PBE+D3(BJ) gives rock-salt LaP (Fm-3m) (-1.5% biaxial strain in the (001) plane) (remark: doubtful) a density of states within about 0.2 eV of the Fermi level of 0.119 states/eV per atom.

PBE gives hexagonal Hf3P2S3 (P-62m) (-4.5% biaxial strain in the (0001) plane) a density of states within about 0.2 eV of the Fermi level of 0.159 states/eV per atom, an energy relative to the unstrained cell of 89.67 meV/atom and a mean in-plane stress, positive in tension of -17.65 GPa.

PBEsol+SOC gives NbMoC2 (Pmm2) (+0.5% biaxial strain in the (001) plane) a density of states within about 0.2 eV of the Fermi level of 0.641 states/eV per atom and a mean Fermi velocity of 3.553 10⁵ m/s.

LDA predicts that hexagonal close-packed Y (+0.75% uniaxial strain along [11-20]) has a density of states within about 0.2 eV of the Fermi level of 1.894 states/eV per atom, a mean Fermi velocity of 2.631 10⁵ m/s, an energy relative to the unstrained cell of 0.340 meV/atom and a uniaxial stress, positive in tension of 0.484 GPa.

WC gives orthorhombic Nb3Mo2CN4 (Amm2) a density of states within about 0.2 eV of the Fermi level of 0.208 states/eV per atom.

rVV10 gives hexagonal MoNbTe4 (P-6m2) a density of states within about 0.2 eV of the Fermi level of 0.577 states/eV per atom.

TPSS predicts that tetragonal FeRh2Pd (P4mm) has a density of states within about 0.2 eV of the Fermi level of 1.348 states/eV per atom, a mean Fermi velocity of 2.822 10⁵ m/s, a spin polarisation near the Fermi level of -7.53 % and a largest spin moment on one atom of 2.937 μB.

WC predicts that orthorhombic Re3Mn3In2C2 (Pmmm) (remark: not the ground state) has a density of states within about 0.2 eV of the Fermi level of 0.831 states/eV per atom, a spin polarisation near the Fermi level of -0.23 % and a largest spin moment on one atom of 2.521 μB.

PBE predicts that tetragonal BaSnNb2O6 (P4/mmm) has a density of states within about 0.2 eV of the Fermi level of 0.306 states/eV per atom.

PBE predicts that MoSi (P213) has a density of states within about 0.2 eV of the Fermi level of 0.686 states/eV per atom.

r2SCAN gives tetragonal MoCoSi4 (P4/mmm) a density of states within about 0.2 eV of the Fermi level of 0.317 states/eV per atom.

r2SCAN predicts that orthorhombic Fe2GaN3 (Imm2) (-1.2% biaxial strain in the (100) plane) has a density of states within about 0.2 eV of the Fermi level of 0.429 states/eV per atom.